Calculated properties

PET-OMat-S (machine-learned potential) gives PbSnRh10 (space group Cmmm) (superlattice with 1/1 periodicity) a bulk modulus K of 201 GPa.

LDA gives Fe2WMoTa4 (space group P4/mmm) (superlattice with 1/1 periodicity) a bulk modulus K of 259 GPa.

PET-OMat-S (machine-learned potential) gives USi2 (space group I4_1/amd) a bulk modulus K of 123 GPa.

PET-OMat-S (machine-learned potential) gives SnRh5 (space group Cmmm) a bulk modulus K of 214 GPa.

PET-MAD-S 1.6 (machine-learned potential) predicts that GaCuAgSc (space group F-43m) has a bulk modulus K of 98 GPa.

SevenNet-0+D3(BJ) (machine-learned potential) gives V2BiInO8 (space group I-4) (superlattice with 1/1 periodicity) a bulk modulus K of 139 GPa.

PET-OMat-S (machine-learned potential) predicts that Ba3SrCa4Sn2Si2 (space group P1) (2 + 2 superlattice) has a bulk modulus K of 29 GPa.

r2SCAN predicts that GaAlN2 (space group P3m1) (superlattice with 2/2 periodicity) has a bulk modulus K of 204 GPa.

PET-MAD-S 1.6 (machine-learned potential) gives CdZnSe2 (space group R3m) (superlattice with 2/2 periodicity) a bulk modulus K of 53 GPa.

PET-MAD-S 1.6 (machine-learned potential) predicts that LuScSe2 (space group P-6m2) (2 + 2 superlattice) has a bulk modulus K of 87 GPa.

MACE-MPA-0 (machine-learned potential) gives CoTi4 (space group I4/m) a bulk modulus K of 122 GPa.

PET-OMat-S (machine-learned potential) gives ZnMgO2 (space group P4/mmm) (superlattice with 3/3 periodicity) a bulk modulus K of 156 GPa.

SevenNet-l3i5 (machine-learned potential) predicts that Co2TiAs2 (space group P-3m1) has a bulk modulus K of 119 GPa.

PET-OMat-S (machine-learned potential) predicts that AuAgK2Rb2P2 (space group C2) (superlattice with 1/1 periodicity) has a bulk modulus K of 20 GPa.

PBEsol predicts that Nb2InScO8 (space group P2_1) (superlattice with 2/2 periodicity) has a bulk modulus K of 170 GPa.

MACE-MPA-0 (machine-learned potential) predicts that ScTi2Co (space group P21/m) has a bulk modulus K of 94 GPa.